With DFT-HSE06, we obtain for an In atom (bonded to 4 O at 2.16 to 2.34 Å and 1 Ga at 2.77 Å; 1.9 Å from the defect's centre; 6.3 Å into the amorphous InGaZnO4 from the other interface) at an O vacancy (charge 0; 6.3 Å into the amorphous InGaZnO4 from the interface) in a stack of bilayer of a-HfO2 on top of a-InGaZnO4 (remark: one small model of the interface; includes a wider rearrangement of the stack) a ground-state In partial charge from intrinsic atomic orbitals of 0.84 e.